Calculated properties

formula & case & functional & remark & result \\
\hline
a-SiO$_{2}$ with a surface OH coverage of 4.1 per nm² & pyrrole adsorbed, 1.45 nm² periodic slab model & transition-state theory on r2SCAN+rVV10 & not checked against measurements; one patch of a glass that a learned potential made; the reference surface relaxed to a lower form; the slab has a lower form & Arrhenius activation energy of molecular desorption (250 °C) 0.79 eV; log10 of the prefactor of molecular desorption in s⁻¹ (250 °C) 16.2; log10 of the rate constant of molecular desorption in s⁻¹ (150 °C) 6.8; log10 of the rate constant of molecular desorption in s⁻¹ (250 °C) 8.6; log10 of the rate constant of molecular desorption in s⁻¹ (350 °C) 9.8; log10 of the rate constant of molecular desorption in s⁻¹ (450 °C) 10.7 \\
a-Si$_{3}$N$_{4}$ with 4.3 NH$_{2}$/nm² and 4.3 NH/nm² & SiCl4 adsorbed, 1.16 nm² periodic slab model & transition-state theory on HSE06-D3(BJ)//r2SCAN+rVV10 & not checked against measurements; includes a surface proton's move; one patch of a glass that a learned potential made; the slab has a lower form & Arrhenius activation energy of molecular desorption (250 °C) 1.20 eV; log10 of the rate constant of molecular desorption in s⁻¹ (150 °C) 2.6; log10 of the rate constant of molecular desorption in s⁻¹ (250 °C) 5.4; log10 of the rate constant of molecular desorption in s⁻¹ (350 °C) 7.2; log10 of the rate constant of molecular desorption in s⁻¹ (450 °C) 8.5 \\